1. amorphous InGaZnO4 of low density (4.75 g/cm³), O atom (bonded to 1 In, 1 Ga and 2 Zn; 3.99 Å from the defect) at interstitial H (charge +1; as a hydroxyl; nearest metals Ga at 2.4 Å, In at 2.6 Å, Zn at 2.8 Å, Ga at 3.2 Å and Zn at 3.3 Å): r2SCAN meta-GGA (remark: such values missed their lab check; a learned potential made the glass) ¹⁷O C_Q 1.91 MHz, asymmetry ηQ of the quadrupole coupling tensor 0.62